Computed values

Within HISS+SOC, tetragonal BiTlLi2O4 (I-42m) is found to have a theoretical smallest direct gap of 2.629 eV, a hole mass (harmonic mean over directions) of 0.860 m_e, an elastic constant C11 of 190.0 GPa, an elastic constant C12 of 69.23 GPa, an elastic constant C13 of 58.69 GPa and an elastic constant C33 of 48.97 GPa.